Simulation summary

formula & case & method & remark & result \\
\hline
rearranged form of amorphous SiO2 with F & one impact of a neutral 50 eV Ar atom, incident along the normal, aimed at a point 0.1 Å from the highest Si atom, on a line that passes 0.89 Å from F 0.8 Å above the top and 0.10 Å from Si 0.4 Å below the top, slab at 0 K, depths below the host's highest atom, negative above it & r2SCAN molecular dynamics & one trajectory, not a mean; a learned potential made the glass & E$_{kin}$,proj(t = 25.6 fs) 9.37 eV; E$_{kin}$,proj(t = 38.6 fs) 4.65 eV; E$_{kin}$,proj(t = 51.2 fs) 5.61 eV; E$_{kin}$,proj(t = 62.7 fs) 5.72 eV; E$_{kin}$,proj(t = 74.7 fs) 5.71 eV \\
restructured bare β-Si$_{3}$N$_{4}$(0001) surface & one impact of a neutral 25 eV Ar atom, normally incident, offset 0.1 Å from the centre of the widest interatomic gap at the top, straight-line path 0.24 Å from the N 1.7 Å below the top and 1.54 Å from the Si 1.9 Å below the top, T$_{s}$ = 0 K, depth positive into the host from its highest atom, negative above & r2SCAN molecular dynamics & one trajectory, not a mean & E$_{kin}$,proj(t = 1.2 fs) 25.02 eV; E$_{kin}$,proj(t = 7.1 fs) 24.70 eV; E$_{kin}$,proj(t = 13.1 fs) 22.30 eV; E$_{kin}$,proj(t = 20 fs) 12.19 eV; E$_{kin}$,proj(t = 21.6 fs) 9.44 eV; E$_{kin}$,proj(t = 34.4 fs) 1.13 eV \\